CdZnS<sub>2</sub> [No. 156] / DFT (PBEsol) / computed band gap: 1.22 eV